Crystal  Space group  Method  Remark  Highest zone-center phonon [cm-1]
Cs<sub>4</sub>Al<sub>2</sub>O<sub>6</sub>  #12  r²SCAN0  without LO-TO splitting  949